formula, system, method, remark, d(Cl–Ga_surf) [angstrom], vertical offset Δz from the highest non-H atom of the pre-adsorption surface [angstrom]
clean surface of InGaZnO4 in the amorphous phase, "Cl atom (bonded to Ga of the surface) of reacted SiCl4 (split into Cl3Si (on O and Zn) and Cl (on Ga)), θ = 0.86 nm⁻²", r2SCAN+rVV10, "one small patch, and a learned potential made the glass; other products may be lower", 2.13, 0.7